Experimentally, Ti (P63/mmc) has a longitudinal speed of sound of 5.99 km/s (298 K) and a transverse speed of sound of 3.12 km/s (commercially pure). Experimentally, Ti (hcp, P63/mmc) has a Poisson's ratio of 0.321 and a Debye temperature of 420 K (determined near 4 K). DFT-PBE predicts that Ti (space group Fm-3m) has a C44 of 57.27 GPa, a polycrystalline Poisson's ratio ν (Hill average) of 0.366, a longitudinal wave speed cL in a polycrystal of 5.750 km s⁻¹, an aggregate shear-wave velocity VS of 2.642 km s⁻¹ and a θD^el of 341.7 K. PET-MAD-S 1.6+D3(BJ) (machine-learned potential) predicts that AlBNSb (space group P-6m2) has a C44 of 0.98 GPa and a polycrystalline Poisson's ratio ν (Hill average) of 0.312. MACE-MPA-0 (machine-learned potential) gives Sn2CGe (space group P3m1) a C44 of 22.86 GPa. PET-OMat-S (machine-learned potential) predicts that CoPt2Si6 (space group I4/mmm) has a C44 of 14.44 GPa.